Simulation summary

InGaS2 (space group P-6m2, no. 187) | PBEsol+D3(BJ) | volume per atom 22.5 A^3/atom
Ba2SrV2O7 (space group I4/mmm, no. 139) | r²SCAN | largest single-site spin moment (m_max) 0.930 μB